HSE06+BSE predicts that wurtzite-derived Mg2PN3 (+1% uniaxial deformation along [001]) has a lowest direct exciton binding energy of 0.562 eV and a refractive index n at 589 nm with electron-hole interaction of 2.093.